Computed values

crystal & symmetry & theory & remark & formation energy [eV atom⁻¹] \\
\hline
LaAg3In2 & P63/mmc & PBEsol & - & -0.3 \\
orthorhombic AlZnTi3 & Cmcm & PBEsol & - & -0.3 \\
monoclinic CoNbTiSi2 & C2/m & PET-OMat-S (machine-learned potential) & - & -0.7 \\
tetragonal AlHgCdCuSe4 & I-4 & PBEsol & - & -0.5 \\
triclinic ordered SrPt4Sb0.5P5.5 & P1 & TPSS & doubtful: it includes the strain energy of another functional's geometry & -0.7 \\
orthorhombic IrMn3Ti2Hf2 & Pmmm & SevenNet-0 (machine-learned potential) & - & -0.4 \\
tetragonal Ni4Co4Fe & I4/mmm & r²SCAN & - & 0.0 \\
MoPt2-type Pt2W & - & SevenNet-l3i5 (machine-learned potential) & - & -0.4 \\
Au4GeSb3 & Pm-3m & PET-OMat-S (machine-learned potential) & - & 0.0 \\
monoclinic ZnCdMgTe3 & Cm & r²SCAN+SOC & doubtful: it includes the strain energy of another functional's geometry & -0.7 \\
tetragonal Ir2Hf2La & I4/mmm & vdW-DF & doubtful: it includes the strain energy of another functional's geometry & -0.9 \\
monoclinic RbBS3 & P21/c & LDA & doubtful: it includes the strain energy of another functional's geometry & -0.8 \\
orthorhombic Ni2AsPO8 & Imm2 & r²SCAN & - & -1.4 \\
Ag2In2TeS3 & C2 & r²SCAN & - & -0.5 \\
SrPdGa4 & Cmcm & SOGGA11 & - & -0.5 \\
monoclinic Sn2PbCaTe3S & C2/m & r²SCAN & - & -0.7 \\
tetragonal CrNa2KO4 & I-42m & HSE06 & doubtful: it includes the strain energy of another functional's geometry & -1.8 \\
triclinic Cu2AgAlNi12 & P-1 & r²SCAN+rVV10 & doubtful: it includes the strain energy of another functional's geometry & 0.0 \\
Sc2PdAg & P4/mmm & HSE06 & doubtful: it includes the strain energy of another functional's geometry & -0.7 \\
orthorhombic BaBF5 & Pmn21 & PBEsol+D3 & doubtful: it includes the strain energy of another functional's geometry & -3.5 \\
monoclinic InZnCsP2 & C2/m & BEEF-vdW & doubtful: it includes the strain energy of another functional's geometry & -0.3 \\
orthorhombic CdPb4S5 & Immm & vdW-DF2 & doubtful: it includes the strain energy of another functional's geometry & -0.7 \\
Y2PdGa2 & C2/m & r²SCAN & - & -0.9 \\
monoclinic Sr4PBr5 & C2/m & r²SCAN & - & -2.3 \\